compound & system & method & remark & ΔE$_{des}$ for removal of both gas-phase products [eV] \\
\hline
amorphous SiO2 with 4.1 Si-CH3 per nm² & etch step (*O)2Si(CH3)2 + HF(g) + HF(g) → (*O)2SiF(CH3) + CH4(g) + HF(g) (HF replacing CH3, with a second HF as the proton's relay), at the Si that starts bonded to O at 1.64, O at 1.65, C at 1.84 and C at 1.85 Å, whose 1.85 Å bond breaks, 1.45 nm² cell & rev-vdW-DF2//r2SCAN+rVV10 & not checked against measurements; a better way to the gas may need less; may include the release of crowding strain; one patch of a glass that a learned potential made; one site of one small amorphous model & 0.50 \\